Calculated properties

According to GFN1-xTB (tight binding), Co₃NiSi₈ [Cmmm, No. 65] ([100] axis strained uniaxially by +1.5%) has an elastic strain energy of 1.149 meV atom⁻¹ and a stress along the uniaxial loading direction (positive for tension) of 1.701 GPa.
According to r2SCAN+rVV10, W2Mo2Se7Te [P3m1] has an electron band mass of 0.79 mₑ.
At the r2SCAN+D3(BJ) level, CuSn₃O₄ [P4mm, No. 99] (biaxial ε_∥ = +0.8%, (001) plane) shows a calculated E_gap of 0.00 eV.
At the PBE level, Sr₂BiNbO₆ [P4/mmm, No. 123] (remark: without LO-TO splitting) shows an ω_max(Γ) of 748 cm⁻¹.